According to r2SCAN molecular dynamics, the recoil ejection of GeF from the surface of (100) germanium substrate, originally bare with buckled dimers in a p(2×2) pattern, that has taken up 1.6 × 10¹⁴ F atoms cm⁻² (kick along the outward normal to the group GeF as a whole, which has 3 Ge-Ge bonds to the surface and whose Ge lies 1.68 Å below the highest atom, 1.28 nm² cell at 0 K, one trajectory after a recoil of 5.713 eV) has an Ek of GeF normal to the surface (t = 15.78 fs) of 4.95 eV, an Ek of GeF normal to the surface (t = 33.19 fs) of 3.38 eV, an Ek of GeF normal to the surface (t = 52.72 fs) of 2.44 eV, an Ek of GeF normal to the surface (t = 75.6 fs) of 1.87 eV, an Ek of GeF normal to the surface (t = 105.02 fs) of 1.35 eV and an Ek of GeF normal to the surface (t = 134.44 fs) of 0.93 eV.